Zr2CHF [P3m1] was studied in r²SCAN+rVV10, where its volume per atom equals 12.0 Å³/atom.

TiP-type HfAs [P63/mmc] was studied in DFT-r2SCAN, where its volume per atom equals 19.7 Å³/atom.

LiIr2Ga [Fm-3m] was studied in DFT-r2SCAN, where its volume per atom equals 12.9 Å³/atom.

NaLiZnS2 [P3m1] was studied in DFT-r2SCAN, where its volume per atom equals 18.2 Å³/atom.